DFT results

DD-PBE0 on HSE06 geometries predicts that Ca_{Al}–B_{Al} in wurtzite AlN (charge 0, spin 1/2, about Cs symmetry, nucleus: Al with 4 N at 1.87 to 1.92 Å, 1.92 Å from the atom with the most spin) has an e²qQ/h of ²⁷Al of 5.26 MHz and a ∫(ρ↑ − ρ↓) dV over the atom's Voronoi cell of 0.002 electrons.
HSE06 predicts that Zn_{Al}–N_{O} in alpha-Al₂O₃ (R-3c) (charge 0, spin 1, about C1 symmetry, nucleus: Al with 5 O at 1.84 to 1.96 Å and 1 N at 1.94 Å, 1.94 Å from the atom with the most spin) has an e²qQ/h of ²⁷Al of -2.51 MHz, a quadrupolar asymmetry parameter η_Q of 0.77, a ∫(ρ↑ − ρ↓) dV over the atom's Voronoi cell of 0.007 electrons, a s-projected spin magnetization within the atom's PAW sphere of -0.003 electrons, a p-orbital spin population in the atom's PAW sphere of -0.001 electrons and a d-orbital spin population in the atom's PAW sphere of 0.004 electrons.